First-principles data

We ran HSE06-D3(BJ)//r2SCAN+rVV10 on a neutral Sb atom on As's site in clean GaAs(111)A-2×2 (1.66 nm² cell) (remark: r2SCAN+rVV10 missed its lab check) and found that its sixth-to-second-layer segregation energy for the fourfold site, negative if favorable is -0.13 eV, its segregation energy from the sixth atomic layer to the second atomic layer (a threefold site), negative if favourable is -0.19 eV and its fourth-layer segregation energy, referenced to the sixth layer, negative if favourable is -0.06 eV.